Computed values

formula  symmetry  method  remark  formation energy [eV per atom]
Ti$_{7}$Ru  I4/mmm  MACE-MPA-0 (machine-learned potential)  -  -0.13
Ta$_{4}$Mo  R-3m  RPA@r2SCAN  -  -0.07
In5AlN4Sb2  P3m1  HSE  -  -0.04
BaVMnP$_{2}$  C2  r²SCAN  doubtful  -0.99